Simulation summary

gas-phase dissociative ionization e⁻ + CuCl(C2Me2) → CuCl⁺ + MeC≡CMe + 2 e⁻, C2Me2: 2-butyne by r²SCAN-D4//ωB97X-D3(BJ) (remark: not checked against measurements) → thermochemical threshold E_th(0 K) 11.97 eV
SiH2Cl2 adsorbed on Co/Si-terminated CoSi(100) by detailed balance with unit sticking on optB88-vdW//rev-vdW-DF2 (remark: the same calculation in rev-vdW-DF2 missed its lab check on binding energies; some starts fell apart, so it may be short-lived) → log10 k_des (s⁻¹) at 200 °C 0.4, log10 k_des (s⁻¹) at 300 °C 3.2, log10 k_des (s⁻¹) at 400 °C 5.2
bixbyite In2O3 (Ia-3), Si on In's site next to Si on In's site, charge +2, on the In site with 6 O at 2.13 to 2.23 Å, atom: Si with 4 O at 1.65 to 1.69 Å, part of the defect by PBEsol ΔSCF on r²SCAN geometries (remark: such values missed their lab check; the frozen core may make Si's shifts 10 to 20% too large) → Si 2p core-level shift with respect to Si_In in the +1 charge state -0.31 eV
[TaO(C₆H₄NO₂)(OH)₂(H₂O)](aq), octahedral, singlet, ligand bound by 1 carboxyl O and 1 ring N; ligand, in any protonation state: picolinate by B3LYP-D4/C-PCM with 12 explicit outer waters → d_av(Ta–O_carboxyl) 2.094 Å, mean tantalum–ring nitrogen bond length 2.318 Å, d_avg(Ta=O) 1.800 Å, Ta–O(H) bond length (avg.) 1.931 Å, mean Ta–O(aqua) distance 2.292 Å, number of H-bonds donated by the solute to the outer waters 4
graphene-supported single Ta adatom by DFT (PBEsol) (remark: the same calculation in r2SCAN+rVV10 missed its lab check on barriers) → surface migration energy by the hopping mechanism, easiest direction 0.755 eV
bond-breaking step that turns adsorbed CH₃CH(C)CH₃ into adsorbed CH₃C(C)CH₃ plus hydrogen adatom on Al/Ni-terminated NiAl(110) by optB88-vdW//rev-vdW-DF2 (remark: the same calculation in rev-vdW-DF2 missed its lab check) → E_a from the adsorbed reactant 0.85 eV
CH₃C(CH₂)CH₃ adsorbed on the Ru (101̄1) facet by rev-vdW-DF2 → change in zero-point energy upon adsorption -0.06 eV, Bader charge on the adsorbate (net) -0.29 e, work-function difference between the surface with and without the adsorbate, one adsorbate per 0.93 nm² -0.76 eV, ω_max of the adsorbate (harmonic) 3010 cm^-1
Mo5Si3 (I4/mcm), Mo on Si's site paired with one Si vacancy by RPBE (remark: the same calculation in r2SCAN missed its lab check on diffusion in compounds; a lower path may exist) → E_m in the basal plane 3.87 eV, sum of defect formation energy and basal-plane migration barrier, stoichiometric crystal at 300 °C 6.14 eV, basal-plane migration barrier relative to the lowest metastable state on the path 3.23 eV
amorphous SiO₂ with an OH coverage of 4.1 nm⁻², etch step (*O)3SiF + H2O(g) → (*O)2SiF(OH) + *OH (H2O breaking the Si-O back bond), starting geometry around one Si atom: Si-F bond of 1.59 Å, Si-O bonds of 1.60, 1.63 and 1.63 Å, in a cell of 1.45 nm² by r²SCAN+rVV10 (remark: one patch of a glass that a learned potential made; one site of one small amorphous model; the reference surface relaxed to a lower form; the surface is metastable, as it has a lower form) → bond distance of the new Si–O bond in the final state 1.61 Å, bond distance of the new O–H bond in the final state 0.96 Å
amorphous InGaZnO4 (cooled at 270 K/ps), O atom (bonded to 3 In and 1 Ga; 3.01 Å from the defect) at an O vacancy holding one H (charge -1; as H on metal; the missing O was bonded to 2 In and 1 Ga; nearest metals Zn at 1.5 Å, In at 1.9 Å, Zn at 2.1 Å, Zn at 2.6 Å and Ga at 3.0 Å) by LAK on r²SCAN geometries (remark: such values missed their lab check; a learned potential made the glass; metals trap two of the electrons, and in HSE06 such forms are almost never as stable as charge +1; includes a lasting rearrangement of the glass) → C_Q(¹⁷O) 1.97 MHz
chlorine incorporated in place of oxygen in an amorphous Ga-Zn-O network (Ga-to-Zn ratio of 2 to 1), O position with first-shell Ga at 1.85, 2.03 Å and Zn at 2.12, 2.15 Å in the undefected host, E_F at the CB minimum, (1/2)Cl₂ and (1/2)O₂ as energy references by DFT (r2SCAN) (remark: a learned potential made the glass; not checked against measurements; one site in one model; in a larger cell the conduction band may take its electrons) → defect formation energy, q = -1 2.89 eV
Ta (Im-3m), Ag migration by the vacancy mechanism, on Ta's site, paired with a vacancy of Ta by PBEsol on r²SCAN geometries (remark: not checked against measurements) → migration barrier in all three dimensions 1.04 eV, highest saddle-point energy for solute jumps, relative to the most stable solute–vacancy pair 1.04 eV, solute–vacancy binding energy (positive = attractive) 0.31 eV
Sc,Nb-codoped polar orthorhombic ZrO₂ (Pca2₁) with 12.5% Sc and 12.5% Nb on the cation sites, no applied stress, one SQS realization with cell contents Zr₂₄Sc₄Nb₄O₆₄ by r²SCAN+rVV10 (remark: not checked against measurements) → lattice parameter a 5.249 Å, cell length b 5.027 Å, unit-cell edge c 5.058 Å
the reaction SiCl3CH3* → SiCl2CH3* + Cl* on W(110) by rev-vdW-DF2 → breaking Si-Cl bond distance at the TS 2.10 Å, magnitude of the imaginary frequency at the transition state in the rigid-slab approximation 147 cm^-1, net atomic Bader charges summed over the adsorbate in the transition state -0.23 e, ZPE correction to the forward barrier 0.00 eV
gas-phase reaction HfCpCl3 + cyclo[NHSiH2NHSiH2] → Hf(NHSiH2NHSiH2(cyclo[CHCHCHCHCH]))Cl3, second reactant: a molecular model of a silazane ring of two Si; surface modeled: silicon nitride by ωB97M-V//ωB97X-D3(BJ) (remark: not checked against measurements; another of the model's groups binds in the highest saddle, which may lie too low; a structure keeps a stray imaginary mode) → activation enthalpy ΔH‡ at 298 K for the singlet pathway from isolated reactants 81.2 kJ/mol
InP, Si-on-P substitution (Si_P), net spin moment: 1 μB for charge 0, 0 μB for charge -1 by DFT (r2SCAN) (remark: depends on the cell's size; from an extrapolated curve; such barriers missed their lab check, and real ones can be far lower) → classical hole trapping barrier from configuration-coordinate potential energy curves, defect charge -1 before capture 0.02 eV
individual Ag atom on free-standing graphene with a pore-6 defect (six atoms of one ring removed) and 6 N substitutionals on the rim sites, adsorption site, 66-atom periodic sheet by r²SCAN+rVV10 → electron work function at the surface on the atom's side 3.99 eV
gaseous RuHCl2 by ωB97M(2)//PBE0-D3(BJ) → E(BS doublet) − E(quartet) 60.1 kJ/mol
gas-phase reaction VCl3I → VCl3 + I by r²SCAN-D4//PBE0-D3(BJ) → BDE_298 198.7 kJ/mol
wurtzite GaN with Sc on 33.3% of the cation sites, (0001) film at +3% biaxial strain, one quasi-random Ga32Sc16N48 cell by r²SCAN+rVV10 → average Bader charge per Ga atom 1.63 e, average Bader charge per Sc atom 1.91 e, average Bader charge per N atom -1.73 e
3C-SiC (F-43m) with Ga on 0.926% of the C sites (4.5×10²⁰ cm⁻³), periodic array of neutral dopants, at the undoped r2SCAN lattice, no spin-orbit coupling by DFT (r2SCAN) (remark: not checked against measurements) → doping-induced shift of the lowest level of the split conduction band edge (minority spin) -0.031 eV, spectral weight of the lowest level of the split conduction band edge (minority spin) 33 %, doping-induced shift of the second-lowest level of the split conduction band edge (minority spin) 0.035 eV, spectral weight of the second-lowest CBM-derived level (minority spin) 66 %
RuAl (CsCl prototype), Σ3 (111)[11̄0] symmetric tilt grain boundary, Mn on Ru site, areal solute density 1/0.62 nm⁻² by DFT (r2SCAN) (remark: not checked against measurements; the fracture surfaces are metastable) → Rice-Wang strengthening energy per solute atom (positive = strengthening, negative = embrittling), solute in its most stable site on either fracture surface -1.24 eV, work of separation with solute minus that without, per area (solute at the most stable site of either fracture surface) -0.32 J/m2, segregation energy at the free surface for the solute in its preferred site on either fracture surface, zero at a substitutional site in bulk RuAl (negative = segregates) -1.29 eV
the gas-phase dissociation YCl2(OEt)⁻ → YCl(OEt) + Cl⁻ by ωB97M-V//ωB97X-D3(BJ) (remark: not checked against measurements) → reaction energy for dissociation at 0 K 2.77 eV
thermal ALD of IrSi on Si-terminated IrSi(011) (axes b < a < c) from Ir(acac)3, then SiH3N(CH3)2, doses: 10 Pa for 2 s then 100 Pa for 10 s, with 5 s purges, acac: acetylacetonate by a mean-field microkinetic model on r²SCAN+rVV10//rev-vdW-DF2 (worse than guessing on published processes) (remark: this model missed its lab check; growth from the precursor alone may be false; the model has no sink for the precursor's carbon, so any that stays limits growth; no growth of IrSi, with solid SiO2 favoured; that may be false, as this functional puts deposition too far uphill) → net growth per cycle (GPC) of Ir at 200 °C 0.00 atoms/nm², net growth per cycle (GPC) of Si at 200 °C 0.00 atoms/nm², net growth per cycle (GPC) of Ir at 300 °C 0.073 atoms/nm², net growth per cycle (GPC) of Si at 300 °C 0.12 atoms/nm²